Computed values

According to r²SCAN ΔSCF on r²SCAN+rVV10 geometries, a C atom (in a molecule with no bond to the surface; bonded to H and 2 C; one of 5 alike) of intact adsorbed SiPh(OMe)3 on amorphous SiO2 with 4.1 Si-CH3 per nm² (coverage 0.69 per nm²) (remark: not checked against measurements; one small patch, and a learned potential made the glass) has a core-level C 1s binding-energy shift (relative to C bonded to H and 2 C in gaseous SiPh(OMe)3, a mean over 5 such atoms) of -1.03 eV, an initial-state part of the C 1s shift (relative to C bonded to H and 2 C in gaseous SiPh(OMe)3, a mean over 5 such atoms) of -0.19 eV and a final-state (screening) part of the C 1s shift (relative to C bonded to H and 2 C in gaseous SiPh(OMe)3, a mean over 5 such atoms) of -0.84 eV.
According to HSE06 ΔSCF on r²SCAN+rVV10 geometries, a C atom (bonded to H and 2 C; one of 3 alike) of intact adsorbed pyridine on fluorinated monoclinic HfO₂(-111) with a surface F density of 18.3 × 10¹⁴ cm⁻² (at a coverage of 0.76/nm²) (remark: not checked against measurements; the surface is metastable, as it has a lower form; a bond of the surface opens) has a C 1s core-level shift relative to C bonded to H and 2 C in gas-phase pyridine, averaged over 3 such atoms of 0.60 eV.
According to r²SCAN ΔSCF on r²SCAN+rVV10 geometries, a C atom (bonded to H, N and C; one of 2 alike) of intact adsorbed pyridine on Al₂O₃(1-102) (α phase, clean surface) (at a coverage of 0.82/nm²) (remark: not checked against measurements; less sure, as electrons probably drifted into a level that the hole pulls down) has a CLS of C 1s relative to C bonded to H, N and C in gaseous pyridine (C5H5N) of 0.27 eV and a final-state (screening) part of the C 1s shift (relative to C bonded to H, N and C in gaseous pyridine) of -1.11 eV.